Simulation summary

Q: What does PBEsol give for Li2PtPdZn4 [R-3m, #166]?
A: The single-crystal elastic constant C33 is 246.8 GPa and the single-crystal elastic constant C44 is 36.82 GPa.

Q: What does LAK give for In5As2Sb3 [I-4m2, #119]?
A: The volume per atom is 34.4 Å³ per atom.

Q: What does PBEsol give for Fe2CoMn [P2/m]?
A: The volume per atom is 10.8 Å³ per atom.

Task: estimate the PBE result for NaSc2LiO4 [C2/m, #12] (remark: doubtful).
Answer: electron effective mass 1.17 mₑ

Q: What does r2SCAN give for Al2S3 [R-3, #148]?
A: The volume per atom is 17.7 Å³ per atom.

Q: What does SevenNet-l3i5+D3(BJ) (machine-learned potential) give for MgCdGe2O6 [R3, #146]?
A: The formation enthalpy is -1.85 eV atom⁻¹.

Task: estimate the rigid-ion Morse (force field) result for Sc2TiGeO7 [Cmc21, #36] (remark: doubtful: it relaxed to a cell whose proportions differ from the given one's by over 8%).
Answer: volume per atom 11.4 Å³ per atom

Task: estimate the PET-OMat-S (machine-learned potential) result for AgAl3 [P4/mmm, #123].
Answer: minimum optical phonon frequency ω_min at the Γ point (imaginary modes negative) 68.55 cm^-1